formula & space group & theory & electron effective mass in the lightest direction [m_0] & m*$_e$ along the heaviest axis [m_0] & interband spacing to the next-higher band at the electron band edge [eV] & smallest vertical gap to the next band up among states near the conduction band edge [eV] & energy separation between the CBM and the opposite-spin conduction band edge [eV] & smallest principal effective mass of holes [m_0] \\
\hline
rhombohedral Mg$_3$VO$_4$ & R-3m & r2SCAN+U & 0.39 & 0.39 & 1.13 & 0.99 & 0.00 & 4.25 \\